According to r2SCAN, K2ZnGe2O6 [#20] (remark: signs depend on the cell's orientation) has a second-harmonic generation coefficient d14 of -0.05 pm/V.

At the r2SCAN level, ZnAlON [#29] (remark: signs depend on the cell's orientation) shows a second-harmonic generation coefficient d33 of -0.29 pm/V.

According to r2SCAN, La3MgAlS7 [#173] (remark: signs depend on the cell's orientation) has a second-harmonic generation coefficient d33 of -1.36 pm/V and a second-harmonic generation coefficient d31 of -0.24 pm/V.

According to r2SCAN, La2CuAlS5 [Cmc21] (remark: signs depend on the cell's orientation) has a second-harmonic generation coefficient d33 of 1.49 pm/V.

According to r2SCAN, Sr12Al14O33 [#82] (remark: signs depend on the cell's orientation) has a second-harmonic generation coefficient d14 of 0.10 pm/V.

At the r2SCAN level, MgS [#160] (remark: signs depend on the cell's orientation) shows a second-harmonic generation coefficient d31 of 0.75 pm/V, a second-harmonic generation coefficient d33 of -0.70 pm/V and a second-harmonic generation coefficient d22 of 0.64 pm/V.

At the r2SCAN level, AgCuAl2Se4 [#121] (remark: signs depend on the cell's orientation) shows a second-harmonic generation coefficient d14 of 4.44 pm/V.

According to r2SCAN, orthorhombic MgSiN2 [Pna21] (remark: signs depend on the cell's orientation) has a second-harmonic generation coefficient d32 of -1.15 pm/V, a second-harmonic generation coefficient d33 of -0.94 pm/V and a second-harmonic generation coefficient d31 of -0.38 pm/V.

At the r2SCAN level, La3ZnAlS7 [#173] (remark: signs depend on the cell's orientation) shows a second-harmonic generation coefficient d33 of 1.35 pm/V.

At the r2SCAN level, Zn4Si2O7(OH)2·H2O [Imm2] (remark: signs depend on the cell's orientation) shows a second-harmonic generation coefficient d31 of 0.06 pm/V.

At the r2SCAN level, InGaN2 [I-42d] (remark: signs depend on the cell's orientation) shows a second-harmonic generation coefficient d14 of -0.86 pm/V.

According to r2SCAN, SrAl2O4 [P21] (remark: signs depend on the cell's orientation) has a second-harmonic generation coefficient d22 of 0.05 pm/V.

According to r2SCAN, LiSi2N3 [#36] (remark: signs depend on the cell's orientation) has a second-harmonic generation coefficient d32 of 0.63 pm/V and a second-harmonic generation coefficient d33 of -0.42 pm/V.

At the r2SCAN level, ordered In0.125Al0.875N [#8] (remark: signs depend on the cell's orientation) shows a second-harmonic generation coefficient d11 of -2.18 pm/V, a second-harmonic generation coefficient d33 of 0.33 pm/V, a second-harmonic generation coefficient d13 of -0.14 pm/V, a second-harmonic generation coefficient d32 of -0.09 pm/V, a second-harmonic generation coefficient d12 of -0.07 pm/V and a second-harmonic generation coefficient d31 of 0.02 pm/V.

According to r2SCAN, ordered AgAlSe0.5S1.5 [#5] (remark: signs depend on the cell's orientation) has a second-harmonic generation coefficient d23 of -4.95 pm/V, a second-harmonic generation coefficient d14 of -3.75 pm/V, a second-harmonic generation coefficient d16 of 2.72 pm/V and a second-harmonic generation coefficient d22 of -1.25 pm/V.

At the r2SCAN level, Al2CO [#33] (remark: signs depend on the cell's orientation) shows a second-harmonic generation coefficient d31 of -1.09 pm/V and a second-harmonic generation coefficient d32 of 0.08 pm/V.